DFT results

We ran DFT-r2SCAN on monoclinic MgAl2SnN4 (space group Pc, no. 7) and found that its energy of formation is -1.06 eV per atom.

When tetragonal Ba2O(O2) (space group I41/amd, no. 141) is calculated with the study of doping limits (r2SCAN, against HSE06's band edges), the p-type doping limit above the valence-band top is 0.32 eV and the n-type doping limit below the conduction-band bottom is 1.74 eV.

We ran r2SCAN+U on monoclinic Sr8Co15MoO32 (space group Pm, no. 6) (remark: the magnetic order is undecided) and found that its net moment is 0.00 μB per atom.

When the (001) facet of orthorhombic Sc3C2 (space group Fddd, no. 70) is calculated with DFT-r2SCAN, the work function is 2.62 eV.